DFT results

Compound, System, Functional, Bader charge of Li (ground state) [e]
wurtzite aluminum nitride, "nearest-neighbor Li(Al)–O(N) pair, charge -1, atom: Li with 3 N at 1.98 to 2.01 Å and 1 O at 2.18 Å, part of the defect", r2SCAN meta-GGA, 0.83